1. monoclinic Li2CoO3 in C2/m: r²SCAN+U maximum integrated spin magnetization within an atomic sphere 0.93 μB
2. orthorhombic YCr2S4 in Imma: DFT (r2SCAN) maximum integrated spin magnetization within an atomic sphere 3.31 μB, energy change from the most favourable altermagnetic order to the most favourable competing order -19 meV per magnetic atom
3. Mn2IrTe6 in P-31m: r²SCAN+rVV10 maximum integrated spin magnetization within an atomic sphere 3.64 μB
4. monoclinic CoAl2F9 in C2/m: r²SCAN+U maximum integrated spin magnetization within an atomic sphere 3.20 μB
5. orthorhombic CePd2Ga in Pnma: DFT (r2SCAN) maximum integrated spin magnetization within an atomic sphere 0.93 μB, energy change from the most favourable altermagnetic order to the most favourable competing order -6.2 meV per magnetic atom
6. RbO3 in P21/c: DFT (r2SCAN) maximum integrated spin magnetization within an atomic sphere 0.29 μB, energy change from the most favourable altermagnetic order to the most favourable competing order -0.1 meV per magnetic atom
7. hexagonal ZrMn6Sn4Ge2 in P6/mmm: DFT (r2SCAN) maximum integrated spin magnetization within an atomic sphere 3.32 μB
8. orthorhombic HfZr2FeRh2Al3 in Amm2: DFT (r2SCAN) maximum integrated spin magnetization within an atomic sphere 1.99 μB
9. monoclinic Tl2NiSnO6 in C2: r²SCAN+U maximum integrated spin magnetization within an atomic sphere 1.70 μB
10. PdPtTeO6 in P-31c: DFT (r2SCAN) maximum integrated spin magnetization within an atomic sphere 1.29 μB, splitting between spin-up and spin-down bands averaged over the top 1 eV of filled states 0.021 eV, average spin splitting within 1 eV above the conduction band minimum 0.022 eV, energy change from the most favourable altermagnetic order to the most favourable competing order 16 meV per magnetic atom
11. Mn2GaB2 in Cmmm: DFT (r2SCAN) maximum integrated spin magnetization within an atomic sphere 2.81 μB
12. FrGdW2O8 in C2/c: r²SCAN+U maximum integrated spin magnetization within an atomic sphere 6.89 μB
13. tetragonal Mo3Cr4 in I4/mmm: DFT (r2SCAN) maximum integrated spin magnetization within an atomic sphere 2.11 μB
14. tetragonal SrMnSn in P4/nmm: DFT (r2SCAN) maximum integrated spin magnetization within an atomic sphere 4.23 μB
15. orthorhombic UMo2O8 in Pban: r²SCAN+U maximum integrated spin magnetization within an atomic sphere 0.92 μB, energy change from the most favourable altermagnetic order to the most favourable competing order -8.4 meV per magnetic atom
16. tetragonal Ti6NiCu in I4/mmm: DFT (r2SCAN) maximum integrated spin magnetization within an atomic sphere 0.44 μB
17. orthorhombic La5In2Ge2 in Cmce: DFT (r2SCAN) maximum integrated spin magnetization within an atomic sphere 0.11 μB
18. tetragonal Zr5CrSb2 in I4/mcm: DFT (r2SCAN) maximum integrated spin magnetization within an atomic sphere 2.84 μB
19. hexagonal Sc3Zr3MnAs2 in P-62m: DFT (r2SCAN) maximum integrated spin magnetization within an atomic sphere 2.73 μB
20. tetragonal SrAlAmO4 in I4mm: DFT (r2SCAN) maximum integrated spin magnetization within an atomic sphere 5.44 μB
21. Zn2MnTe3 in P3m1: r²SCAN+rVV10 maximum integrated spin magnetization within an atomic sphere 4.31 μB
22. Zr2V3Al in R-3m: DFT (r2SCAN) maximum integrated spin magnetization within an atomic sphere 1.35 μB
23. monoclinic Ba3CrNp2O9 in Cm: r²SCAN+U maximum integrated spin magnetization within an atomic sphere 2.54 μB
24. monoclinic Y2Mg2Co in C2/c: DFT (r2SCAN) maximum integrated spin magnetization within an atomic sphere 1.23 μB